First-principles data

RPBE ΔSCF on r2SCAN+rVV10 geometries run on bare W(110), C atom (in C5MoO5; bonded to O and Mo, and to 3 W of the surface; C-O 1.39 Å, C-Mo 2.22 Å, C-surface W 2.12 to 2.23 Å) of the adsorbed product of the step Mo(CO)6 → Mo(CO)5* + CO*, coverage 0.88 per nm² (remark: its lab check passed, but had no case like this; the product may have lower forms) finished: C 1s XPS peak position on a Fermi-referenced binding-energy scale calibrated with one measured line = 284.27 eV
transition-state theory on ωB97M-V//r2SCAN+rVV10 run on a-Al2O3 slab with 7.2 surface OH per nm², reaction [C6H5N]H* + Ru(EtCp)2 → [C6H5N]Ru(EtCp)* + EtCpH (Ru(EtCp)2 = bis(ethylcyclopentadienyl)ruthenium) at a full inhibitor layer of aniline (bound by aniline + OH* → C6H6N* + H2O; 4.5 per nm²), less one molecule per cell,, 10 Pa gas pressure, 1.11 nm² cell (remark: not checked against measurements; a higher saddle may lie on the way; one patch of a glass that a learned potential made; the slab has a lower form; with estimated vibrations) finished: log10(k_−1/s⁻¹) for the reverse step at 250 °C = 3.4, log10 of the reactive uptake coefficient at 250 °C = -38.1
ωB97M-V//ωB97X-D3(BJ) run on gas-phase dissociative ionization e⁻ + SiF2(OEt) → SiF(OEt) + F⁺ + 2 e⁻ (remark: not checked against measurements) finished: thermodynamic threshold energy at 0 K = 21.72 eV
BEEF-vdW on rescaled rev-vdW-DF2 geometries run on As in place of one Si atom in the top plane of the Si-terminated C49-TiSi2(021) surface, axes a < c < b (remark: the same calculation in rev-vdW-DF2 missed its lab check on pure metals; the real surface would probably be partly covered by its own adatoms) finished: E_subst for As replacing Si, with μ(As) = E(AsH3, gas) − (3/2)E(H2, gas) and μ(Si) = E(solid Si) per atom = -1.73 eV, impurity segregation energy, E(this site) − E(same site type 5.4 Å deep) = -1.40 eV
DFT (r2SCAN) run on a-GaZnO (Ga:Zn = 1:2), Zn atom (neighbours O at 1.91, 1.91 and 2.02 Å; H at 1.71 Å; nearest metal Zn at 2.83 Å; 1.71 Å from the defect) at interstitial H (charge -1; as H on metal; nearest metals Zn at 1.7 Å, Zn at 1.7 Å, Zn at 2.8 Å, Ga at 2.8 Å and Zn at 3.1 Å) (remark: such values missed their lab check; a learned potential made the glass; usually not the lowest form at this charge) finished: C_Q(⁶⁷Zn) = -21.6 MHz, electric field gradient asymmetry parameter = 0.43
harmonic transition-state theory on RPBE//rev-vdW-DF2 run on reaction chain-C6* → 2 CCC* on Al/Ir-terminated IrAl(110), chain-C6: a chain of bare carbon atoms finished: 200 °C forward rate constant, log10(k/s⁻¹) = -7.5, 300 °C forward rate constant, log10(k/s⁻¹) = -4.0, 400 °C forward rate constant, log10(k/s⁻¹) = -1.6, log10(k_rev/s⁻¹) at 300 °C, per site at unit coverages = 2.3
a collision-limit estimate on ωB97M-V//PBE0-D3(BJ) run on gas-phase reaction AsCl2(NHtBu) → AsCl2 + NHtBu (remark: not checked against measurements) finished: log10 of an upper bound on the high-pressure rate constant in s⁻¹ at 200 °C = -10.2, log10 of an upper bound on the high-pressure rate constant in s⁻¹ at 300 °C = -5.0, log10 of an upper bound on the high-pressure rate constant in s⁻¹ at 400 °C = -1.3
one-shot HSE06 on r2SCAN+rVV10 orbitals and geometries run on a free-standing (010) film of 6 cation layers cut from antipolar orthorhombic (Pbca) Hf0.5Zr0.5O2, indexed on a 10.0 × 5.2 × 5.1 Å cell, Hf and Zr in alternate planes, at +1.5% biaxial strain, bare (remark: not checked against measurements; the k-mesh can miss a band edge) finished: ionization energy of the surface with the higher vacuum level = 8.91 eV, ionization energy (IE) on the side with the lower vacuum energy = 8.86 eV, depth of the conduction band minimum below the higher of the two surface vacuum levels = 4.07 eV, electron affinity relative to the lower of the film's two vacuum levels = 4.03 eV, calculated E_g (counting any surface states) = 4.84 eV
ωB97M-V with measured sublimation enthalpies run on reaction Ru(CH3)Cp(CO)2(g) + 7 O2(g) → Ru(s) + 8 CO2(g) + 4 H2(g) (remark: this method missed its lab check) finished: heat of reaction at 298 K (ΔH) = -30.20 eV
ωB97X-D3(BJ) run on gaseous Se(tBu)Cl, name: (tert-butyl)chloroselenium finished: stockholder (Hirshfeld) charge on Se = 0.07 e, Hirshfeld partial charge of the t-Bu group = 0.04 e, stockholder (Hirshfeld) charge on Cl = -0.11 e
HISS + transition-state theory with r2SCAN prefactors run on vacant O site in amorphous In–Ga–Zn oxide (In:Ga:Zn = 1:3:6), 154-atom supercell, sample 2 (remark: a learned potential made the glass; not checked against measurements; corrected for the glass's own relaxation) finished: defect diffusivity at 100 °C in charge state +2, as log10(D in cm²/s) = -29.8, defect diffusivity at 200 °C in charge state +2, as log10(D in cm²/s) = -23.4, defect diffusivity at 300 °C in charge state +2, as log10(D in cm²/s) = -19.3, defect diffusivity at 400 °C in charge state +2, as log10(D in cm²/s) = -16.4
RPBE//rev-vdW-DF2 run on Mo(NH2)I4* dissociation to Mo(NH2)I3* and I* on the Mo/N termination of β-Mo2N(001) (remark: no saddle, as the path falls straight to the products; the top lies below the separated reactants or products) finished: barrier along the proposed path, relative to the adsorbed reactant = -0.21 eV